Computed values

SrGa12O19 (space group P63/mmc) by DFT (r2SCAN) → energy spacing of the two uppermost valence bands 0.00 eV
C<sub>20</sub>H<sub>18</sub>I<sub>4</sub>N<sub>4</sub>O<sub>2</sub> (space group P-1) by r2SCAN+rVV10 shifted to the HSE06 gap → direct absorption onset at α = 10 μm⁻¹ 0.83 eV, ideal solar cell efficiency for a 0.5 μm thick absorber with direct absorption only 25.7 %
AuPdHf (space group I4mm) by DFT (r2SCAN) → PDOS(E<sub>F</sub>) of hafnium 5d orbitals per eV per atom of Hf 0.52, PDOS(E<sub>F</sub>) of palladium 4d orbitals per eV per atom of Pd 0.098, PDOS(E<sub>F</sub>) of gold 5d orbitals per eV per atom of Au 0.039
Pt3Ge (space group Imma) by DFT (r2SCAN) → ρλ along the worst axis 61.0 ×10⁻¹⁶ Ω m²
RhTl<sub>3</sub>Cl<sub>7</sub> (space group Cm) by r2SCAN+rVV10 → unscreened plasma frequency 1.12 eV, √⟨v_F²⟩ 1.37 ×10⁵ m/s, resistivity–mean free path product (ρλ) 55.3 ×10⁻¹⁶ Ω m², lowest Drude plasma frequency 0.89 eV, largest principal value of ω<sub>p</sub> 1.39 eV, ρλ along the most favorable axis 36.7 ×10⁻¹⁶ Ω m²
Zr5Fe4Cu (space group P4/mmm) by DFT (r2SCAN) → average Bader volume of Zr 15.0 Å3, average Bader volume of Fe 18.5 Å3, average Bader volume of Cu 18.9 Å3
Sr2Pd3Ga4Si (space group P-4m2) by DFT (r2SCAN) → ΔE<sub>f</sub> -0.6 eV per atom
Ti<sub>2</sub>CrS<sub>6</sub> (space group C2/m) by r2SCAN+rVV10 → electronic density of states at the Fermi level N(E<sub>F</sub>) 0.27 per eV per atom